Calculated properties

Calculations on YPd6Al [P4/mmm] with r²SCAN yield a real part of the dielectric function at 633 nm of 6.7 and an imaginary permittivity ε″ at 633 nm of 26.
Calculations on Ni₇SbP₂ [#139] with r²SCAN yield a real part of the dielectric function at 633 nm of -2.8 and an imaginary permittivity ε″ at 633 nm of 17.
With r²SCAN, we obtain for Sc5Ru4Ge [P4/mmm] a real part of the dielectric function at 633 nm of 2.2 and an imaginary permittivity ε″ at 633 nm of 14.
With r²SCAN, we obtain for TiTa2P [Cmcm] a real part of the dielectric function at 633 nm of 2.8 and an imaginary permittivity ε″ at 633 nm of 23.